Computed values

According to LDA, orthorhombic Ga4Pt (Ccce, no. 68) (remark: doubtful) has an electronic density of states near the Fermi level (within about 0.4 eV) of 0.372 states/eV per atom.
According to r2SCAN+SOC, rhombohedral ordered In0.5Ga0.5As0.25Sb0.75 (R3m, no. 160) has an electronic density of states near the Fermi level (within about 0.4 eV) of 0.057 states/eV per atom.
At the r2SCAN level, Hf4CN3 (I4/mmm) shows an electronic density of states near the Fermi level (within about 0.4 eV) of 0.225 states/eV per atom.
According to PBE, a neutral Ti-on-Sc antisite defect in rhombohedral N2ScTi (R-3m, no. 166) (calculated in a cell of 28 atoms) has an electronic density of states near the Fermi level (within about 0.4 eV) of 0.321 states/eV per atom.
According to PBEsol, a Nb atom occupying a Hf lattice site (site 1 of 2) in monoclinic C2Hf3N (C2/m, no. 12) (1 of 15 replaced) has an electronic density of states near the Fermi level (within about 0.4 eV) of 0.211 states/eV per atom.
At the PBE level, a neutral vacancy on the Zn sublattice in tetragonal Mn2Se4Zn (I41/amd, no. 141) (calculated in a cell of 28 atoms) shows an electronic density of states near the Fermi level (within about 0.4 eV) of 0.443 states/eV per atom, a spin polarisation in the vicinity of the Fermi level of 58.94 %, a net μ_spin per cell of 29.89 μ_B and a maximum local spin moment of 3.706 μ_B.
At the optB86b-vdW level, As substituting for S (next to 3 Zr) in ZrVS4 (P-6m2) (under +1% of biaxial strain in the (0001) plane, 1 in 16) shows an electronic density of states near the Fermi level (within about 0.4 eV) of 0.583 states/eV per atom, a spin polarisation in the vicinity of the Fermi level of -12.80 %, a net μ_spin per cell of 2.811 μ_B and a maximum local spin moment of 0.712 μ_B.
According to PBE, InBAs2 (P-4m2) has an electronic density of states near the Fermi level (within about 0.4 eV) of 0.095 states/eV per atom.
At the r2SCAN level, a neutral vacancy on the Nb sublattice in cubic BiNb6Sb (Pm-3, no. 200) (calculated in a cell of 32 atoms) shows an electronic density of states near the Fermi level (within about 0.4 eV) of 0.633 states/eV per atom.
At the PBE level, a Mg atom occupying a Li lattice site in tetragonal lithium iron arsenide (P4/nmm, no. 129) (1 of 8 replaced) (remark: doubtful) shows an electronic density of states near the Fermi level (within about 0.4 eV) of 0.620 states/eV per atom, a spin polarisation in the vicinity of the Fermi level of -7.28 %, a net μ_spin per cell of 2.39 μ_B and a maximum local spin moment of 1.330 μ_B.
At the r2SCAN level, trigonal PtSe4Sn (P-3m1, no. 164) shows an electronic density of states near the Fermi level (within about 0.4 eV) of 0.160 states/eV per atom.
According to r2SCAN, a Nb atom occupying a Ta lattice site in trigonal Hf3Se7TaTe (P3m1, no. 156) (1 of 4 replaced) has an electronic density of states near the Fermi level (within about 0.4 eV) of 0.263 states/eV per atom.
According to WC, A15 Nb3Sb has an electronic density of states near the Fermi level (within about 0.4 eV) of 0.601 states/eV per atom.
According to PBE, a Ge atom occupying a Si lattice site in trigonal Ir2Si2Zn (P-3m1, no. 164) (x_Ge = 16.7%) has an electronic density of states near the Fermi level (within about 0.4 eV) of 0.317 states/eV per atom.
At the WC level, rhombohedral IrMo (R-3m, no. 166) shows an electronic density of states near the Fermi level (within about 0.4 eV) of 0.819 states/eV per atom.
According to PBE, a neutral As-on-Sb antisite in InBSbAs (P3m1) (36-atom cell) has an electronic density of states near the Fermi level (within about 0.4 eV) of 0.103 states/eV per atom.
At the RPBE level, Hf substituting for Nb (site 1 of 2) in TiNb2TaC4 (P2/m) (25% Hf) shows an electronic density of states near the Fermi level (within about 0.4 eV) of 0.323 states/eV per atom.
According to PBE, Ni substituting for Co in orthorhombic CoTe2 (Pnnm) (25% Ni) (remark: doubtful) has an electronic density of states near the Fermi level (within about 0.4 eV) of 0.730 states/eV per atom, a net μ_spin per cell of 0.000 μ_B and a maximum local spin moment of 0.000 μ_B.
According to r2SCAN+D3(BJ), a Bi atom occupying a Te lattice site in vulcanite copper monotelluride (x_Bi = 12.5%) has an electronic density of states near the Fermi level (within about 0.4 eV) of 0.385 states/eV per atom.
At the PBEsol level, a neutral C-on-Si antisite (site 3 of 7) in Si7C (Cm) (32-atom cell) shows an electronic density of states near the Fermi level (within about 0.4 eV) of 0.151 states/eV per atom.
At the r2SCAN level, a Zn atom occupying a Si lattice site in MnP-type palladium monosilicide (Pnma, no. 62) (1 of 16 replaced) shows an electronic density of states near the Fermi level (within about 0.4 eV) of 0.247 states/eV per atom.
According to r2SCAN, a neutral vacancy on the C sublattice (site 1 of 2) in Al2C3Ti5 MAX phase (calculated in a cell of 40 atoms) has an electronic density of states near the Fermi level (within about 0.4 eV) of 0.373 states/eV per atom.
According to PBE, a Mg atom occupying a Ti lattice site in hexagonal AlC2TaTi2 (P63/mmc, no. 194) (x_Mg = 8.33%) has an electronic density of states near the Fermi level (within about 0.4 eV) of 0.337 states/eV per atom.
According to LDA, cubic KPb2 (Fd-3m, no. 227) (remark: doubtful) has an electronic density of states near the Fermi level (within about 0.4 eV) of 0.656 states/eV per atom.